DFT results

otherwise H-terminated Si(001)-(2×1) with nonrebonded SB steps, reaction NH3(g) → NH2* + H* (dissociative adsorption) at two neighbouring atoms of a step's edge (bare Si and bare Si), 4.73 nm² surface cell | transition-state theory on rev-vdW-DF2//r2SCAN+rVV10 (remark: r2SCAN+rVV10 missed its lab check on barriers; a spin crossing wasn't calculated) | log₁₀ of the first-order rate constant for reaction from the adsorbed state, in s⁻¹, at 400 °C: 10.8 | log₁₀ of the first-order rate constant for reaction from the adsorbed state, in s⁻¹, at 600 °C: 11.2 | log₁₀ of the first-order rate constant for reaction from the adsorbed state, in s⁻¹, at 800 °C: 11.6 | log₁₀ of the first-order rate constant for reaction from the adsorbed state, in s⁻¹, at 1000 °C: 11.8